Calculated properties

Calculations on InAlB2N4 [I-42m, tetragonal] with DFT-LDA yield a calculated band gap of 2.8 eV.

With GGA-PBEsol, we obtain for PdSn4 [Ccce, orthorhombic] a calculated band gap of 0.0 eV.

Calculations on LiN3 [C2/m] with optPBE-vdW yield a calculated band gap of 3.6 eV.

With evGW0@r2SCAN, we obtain for Au3NbSe2Te2 [Cmm2] a calculated band gap of 1.4 eV.

Calculations on MgCdZnO3 [Imm2, orthorhombic] with HISS+SOC yield a calculated band gap of 3.1 eV.

With r²SCAN, we obtain for NaAuO2 [C2/m, monoclinic] a calculated band gap of 1.6 eV.

With r2SCAN+rVV10+SOC, we obtain for InSb3Se3Te3 [Pm] a calculated band gap of 0.2 eV.

Calculations on Au3Cu [Pm-3m] (-3% uniaxial strain along [111]) with r²SCAN yield a calculated band gap of 0.0 eV. As measured, unstrained Au3Cu (ordered L1_2, Pm-3m) has a band gap of 0 eV (metallic, no gap).